Computed values

Task: estimate the r2SCAN meta-GGA result for the (100) surface plane of YRhNiB2C (I-4m2, no. 119) (3.6 Å thin film).
Answer: work function 4.0 eV

Task: estimate the WC result for Y2FeGa6 (Fm-3m, no. 225).
Answer: density of states within about 0.4 eV of the Fermi level 0.445 states/eV per atom, spin polarisation near the Fermi level -40.92 % and largest spin moment on one atom 1.771 μB

Task: estimate the HSE06 hybrid DFT result for Lu4Te3O4 (C2/m).
Answer: refractive index at 193 nm 2.256 and extinction coefficient at 193 nm 1.631

Task: estimate the r2SCAN meta-GGA result for the point defect W_Ni[0] (next to 4 Mo and 8 W) in ordered W1.5Mo1.5Ni (P4mm, no. 99) (supercell of 32 atoms).
Answer: density of states within about 0.4 eV of the Fermi level 0.822 states/eV per atom

Task: estimate the r2SCAN meta-GGA result for the (110) surface plane of Cu2HgGeSe2Te2 (Fmm2, no. 42) (14.9 Å thin film).
Answer: mean distance to the nearest neighbour 2.466 Å, distance between the film's outermost nuclei 14.60 Å and shortest distance between two atoms 2.335 Å

Q: What does r2SCAN+rVV10 give for the point defect Ca_Mg (next to 12 Mg) in Mg3Sc2Ru (P4/mmm, no. 123) (1 out of 27)?
A: The density of states within about 0.4 eV of the Fermi level is 0.422 states/eV per atom.

Q: What does MACE-MPA-0 (machine-learned potential) give for the point defect V_C[0] (site 2 of 4) in ordered Hf0.875Ti0.125C (P4/mmm, no. 123) (32-atom simulation cell, with respect to the elemental phases)?
A: The formation energy is 1.6 eV.

Q: What does DFT (PBEsol) give for a neutral F interstitial in ScAl2N3 (Cm) (36-atom cell)?
A: The net spin moment of the cell is 0.999 μB and the largest spin moment on one atom is 0.097 μB.

Q: What does DFT-LDA give for Pb2CdSSe2 (Imm2, no. 44)?
A: The computed gap between filled and empty levels is 0.168 eV.

Task: estimate the r2SCAN+rVV10 result for ordered GeSb2S0.5Te3.5 (Pm, no. 6).
Answer: lattice constant a 7.261 Å, lattice constant b 4.197 Å, lattice constant c 14.06 Å, density 6.130 g/cm³, mean distance to the nearest neighbour 2.877 Å and β of the conventional cell 100.1 °

Q: What does HSE06+D3(BJ) give for Mo2S2SeTe (P-6m2)?
A: The computed widest gap near the Fermi level is 0.607 eV and the computed gap between filled and empty levels is 0.607 eV.

Task: estimate the mBEEF result for the point defect Cd_Ga (site 1 of 3) in In3Ga3As2Sb4 (Pmm2, no. 25) (1 out of 6) (remark: doubtful: it includes the strain energy of another functional's geometry).
Answer: substitution energy 0.6 eV

Task: estimate the r2SCAN meta-GGA result for a neutral Rh vacancy (site 2 of 4) in Sr3CaRh8 (Cm) (36-atom cell) (remark: doubtful: the average over energy may be far from the value at the Fermi level itself, and can even change the other way).
Answer: density of states within about 0.4 eV of the Fermi level 0.965 states/eV per atom

Q: What does r2SCAN meta-GGA give for HfZr2Ga2 (P4/mbm, no. 127)?
A: The density of states within about 0.4 eV of the Fermi level is 0.966 states/eV per atom.

Q: What does HSE06 hybrid DFT give for the point defect Al_As[0] in Ti6AlAs2 (P31m, no. 157) (27-atom simulation cell, with respect to the elemental phases) (remark: doubtful: it includes the strain energy of another functional's geometry)?
A: The formation energy is 2.6 eV.

Q: What does HSE06 hybrid DFT give for a neutral N vacancy (next to 6 Zr) in YZr3N4 (Pm-3m) (32-atom cell)?
A: The density of states within about 0.4 eV of the Fermi level is 0.264 states/eV per atom.

Q: What does DFT-LDA give for the (110) surface plane of B27 TiSi (9.5 Å thin film)?
A: The work function is 4.3 eV.

Task: estimate the DFT (PBEsol) result for a (001) surface slab of LaPd4Sn6 (about 10 Å thick, orientation given in the ordered crystal's axes, with indium in place of the outermost tin).
Answer: mean distance to the nearest neighbour 2.684 Å, height between the outermost atoms 9.220 Å and distance from a replaced site to the nearest atom of the rest of the film 2.804 Å

Task: estimate the AM05 result for a neutral Sn vacancy in Zr4NiSn (P4/mcc) (24-atom cell, from the pure elements) (remark: doubtful: it includes the strain energy of another functional's geometry).
Answer: formation energy 2.5 eV

Task: estimate the r2SCAN meta-GGA result for AgAlClBr3 (P1, no. 1).
Answer: volume 32 Å³ per atom

Q: What does r2SCAN meta-GGA give for the point defect Ga_Ir[0] (site 1 of 3) in ordered IrGa0.2Al0.8 (P4/mmm, no. 123) (supercell of 40 atoms)?
A: The mean outward shift of the defect site's first shell of neighbours is 0.032 Å and the largest shift of a host atom is 0.034 Å.

Q: What does GAM give for the point defect Sb_Zn in wurtzite-derived ZnSiN2 (1 out of 8)?
A: The computed gap between filled and empty levels is 0.386 eV.

Task: estimate the SevenNet-l3i5 (machine-learned potential) result for SrSbO3 (C2/m, no. 12).
Answer: volume 15 Å³ per atom

Task: estimate the DFT (PBEsol) result for Zr5Fe4Rh (P4/mmm, no. 123).
Answer: elastic constant C13 131.9 GPa, elastic constant C33 252.2 GPa, elastic constant C44 44.48 GPa, largest spin moment on one atom 0.682 μB, Poisson's ratio (Hill average) 0.357 and longitudinal speed of sound in a polycrystal 5.396 km/s